{"compound": "an N dangling bond (backed by three Al) near the interface of Al2O3 on Al0.25Ga0.75N(0001)", "system": "1.3 Å into the Al0.25Ga0.75N from interface 2, the N face, (000-1), of Al0.25Ga0.75N against Al2O3", "method": "DFT-HSE06", "remark": "one site in one model; this method failed its lab check on Si and SiC; includes rebonding", "ET,vert(+1→0) − EV(Al0.25Ga0.75N) [eV]": 1.90, "lattice relaxation energy following the vertical +1 → 0 transition [eV]": 1.23, "mass-weighted structural difference between the equilibrium geometries in charge states +1 and 0 [amu^½ Å]": 4.2}
{"compound": "an N vacancy near the interface of Si3N4 on the polar faces of Al0.25Ga0.75N", "system": "2.3 Å into the amorphous Si3N4 from interface 2, the N face, (000-1), of Al0.25Ga0.75N against Si3N4, at a site bonded to 3 Si", "method": "DFT-HSE06", "remark": "one site in one model; one charge is only metastable; the glass itself may hold the carrier; the defect moves or rebonds away from this site; includes a wider rearrangement of the stack; a lower state of another sort isn't counted; not converged with the cell's size; this method missed its lab check; includes rebonding", "ET,vert(+2→+3) − EV(Al0.25Ga0.75N) [eV]": 1.44, "mass-weighted structural difference between the equilibrium geometries in charge states +3 and +2 [amu^½ Å]": 18.8}